crystal, symmetry, case, functional, remark, formation energy [eV atom⁻¹]
AlAs2Ga2N, I-4m2, -, PBEsol, -, -0.2
B2CaMn2O6, I4/mcm, -, PBE+U, -, -2.6
AgMnP, P-62m, -, PBEsol, -, 0.2
ordered Hf0.5Zr0.5Ni3, P-6m2, -, PBEsol, -, -0.5
Ga2N4NbTa, P-6m2, "ordered, space group P-6m2, 20% unlike pairs", LDA, doubtful: it includes the strain energy of another functional's geometry, -1.0
Ru2Si2SrTa, P4mm, -, MACE-MPA-0 (machine-learned potential), -, -0.3
CdPbSe2, P3m1, -, PET-OMat-S (machine-learned potential), -, -0.5
Be2BiCl, P3m1, -, LDA, -, 0.2
IrO4Ti, Cmmm, -, LDA, doubtful: it includes the strain energy of another functional's geometry, -2.3
AuLiSb, P4/nmm, -, BLYP, -, -0.3
MoN2Ta, Imm2, -, optB88-vdW, -, -1.2
SeTeV, P-6m2, "ordered, space group P-6m2, 5% unlike pairs", PET-OMat-S (machine-learned potential), doubtful: it includes the strain energy of another functional's geometry, -0.5
WReS4, -, sheet, LDA, doubtful: it includes the strain energy of another functional's geometry, -0.7
CdSSnTe, P4/mmm, -, LDA, -, -0.3
Co6IrNi, P-6m2, -, PBEsol, -, 0.0
Eu4PdGa12, Im-3m, -, PBE+U, -, -0.4